Calculated properties

Formula & Symmetry & Method & Shear modulus [GPa] & Young's modulus [GPa] \\
\hline
Pd2AuZn & P4/mmm & r2SCAN & 40 & 110 \\
rhombohedral AsGe₂Se & R-3m & r2SCAN & 27 & 72 \\
monoclinic S₄SiSn & C2/m & r²SCAN+rVV10 & 19 & 47 \\
trigonal CaLiO₄P & P31c & r2SCAN & 42 & 96 \\
cubic Ac₃Ag₃As₄ & I-43d & r2SCAN & 28.5 & 75.1 \\
tetragonal Br₄MgZn & I4₁cd & r2SCAN & 4 & 10 \\
cubic Co₂SnTa & Fm-3m & r2SCAN & 91 & 238 \\
Cs4GeTe4 & P-43n & r²SCAN+rVV10 & 5 & 12 \\
cubic PtSbSe & P2₁3 & r²SCAN+rVV10 & 43 & 114 \\
cubic SbTe₃Y₄ & Pm-3m & r2SCAN & 32 & 83 \\
orthorhombic GaO₄V & Cmcm & r2SCAN & 64 & 160 \\
cubic KO₃Pb & Pm-3m & r²SCAN+rVV10 & 41 & 107 \\